Formula & Symmetry & System & Method & a [Å] & b [Å] & Lattice parameter c [Å] & ρ [g/cm^3] & Mean NN distance [Å] & Shortest W–X distance (X in the first shell) [Å] \\
\hline
tungsten molybdenum silicide (W₂MoSi₆) & C222 & (001) plane strained biaxially by -1% & DFT (PBEsol) & 4.528 & 7.851 & 6.633 & 8.904 & 2.561 & 2.575 \\